Calculated properties

According to r²SCAN molecular dynamics, the recoil ejection of H from the surface of pristine Ru(0001) after an uptake of 5.3 H atoms nm⁻² (0.76 nm² slab at 0 K, outermost H launched along the outward normal, 3 bonds to substrate Ru) (remark: not checked against measurements) has an outward kinetic energy of escaped hydrogen (estimated, 3.034 eV recoil) of 0.08 eV and an outward kinetic energy of escaped hydrogen (estimated, 4.419 eV recoil) of 1.47 eV.
At the r²SCAN molecular dynamics level, the recoil ejection of H from the surface of amorphous SiO2 with 4.1 Si-CH3 per nm² (kick along the outward normal to the H atom, which has 1 H-C bond to the surface and is outermost, 1.45 nm² cell at 0 K) (remark: not checked against measurements; a learned potential made the glass) shows an outward kinetic energy of escaped hydrogen (estimated, 5.086 eV recoil) of 0.05 eV, an outward kinetic energy of escaped hydrogen (estimated, 5.366 eV recoil) of 0.27 eV and an outward kinetic energy of escaped hydrogen (estimated, 7.03 eV recoil) of 1.97 eV.
At the r²SCAN molecular dynamics level, the recoil ejection of H from the surface of Si(111), with one H on each top Si atom, then modified (added HF: 2.6 per nm²) (kick along the outward normal to the H atom, which has 1 H-Si bond to the surface and lies 1.44 Å below the highest atom, 1.15 nm² cell at 0 K) (remark: not checked against measurements) shows an outward kinetic energy of escaped hydrogen (estimated, 3.88 eV recoil) of 0.11 eV and an outward kinetic energy of escaped hydrogen (estimated, 5.386 eV recoil) of 1.67 eV.